First-principles data

Formula  System  Functional  Remark  Result
the transition state for diffusion of F into the Ni/Si-terminated NiSi(111) surface  axes b < a < c, the most weakly bound atom of an adsorbed layer of 5.2 F atoms/nm² (4 per cell), with the others left on the surface, between its most stable site on the surface and that up to 2.15 Å deep  rev-vdW-DF2  a whole plane shifted sideways, so it may depend on the slab's size; the saddle leads to a state with another adatom moved  z(F) − z(top atoms of clean surface) -0.96 angstrom; nearest F–Ni separation 1.90 angstrom; nearest F–Si separation 2.33 angstrom; distance from F to its nearest F neighbor in the adlayer 3.72 angstrom; atoms-in-molecules (AIM) charge of fluorine -0.76 e
interstitial F in the subsurface region of the Si/Ti-terminated C54 TiSi₂(131) surface  axes a < b < c, the most weakly bound atom of an adsorbed layer of 5.4 F atoms/nm² (4 per cell), with the others left on the surface, most stable site 2.15 to 4.3 Å deep  rev-vdW-DF2  metastable, as a structure with a displaced host atom lies lower  z(F) − z(top atoms of clean surface) -3.39 angstrom; nearest F–Si separation 1.88 angstrom; nearest F–Ti separation 2.01 angstrom; distance from F to its nearest F neighbor in the adlayer 5.53 angstrom; atoms-in-molecules (AIM) charge of fluorine -0.91 e
interstitial fluorine just below the aluminum-terminated (110) surface of Al₃Ti  areal fluorine concentration 1.4 nm⁻², lowest-energy configuration with the atom in the first 2.15 Å below the surface  rev-vdW-DF2  -  z(F) − z(top atoms of clean surface) -1.88 angstrom; nearest F–Al separation 1.87 angstrom; nearest F–Ti separation 2.14 angstrom; atoms-in-molecules (AIM) charge of fluorine -0.97 e
F/Rh(100) penetration TS  1.7 F atoms/nm², between the most stable surface site and the most stable site 2.15–4.3 Å below the surface  rev-vdW-DF2  the saddle leads to a state with a displaced host atom  z(F) − z(top atoms of clean surface) -2.56 angstrom; nearest F–Rh separation 2.03 angstrom; atoms-in-molecules (AIM) charge of fluorine -0.64 e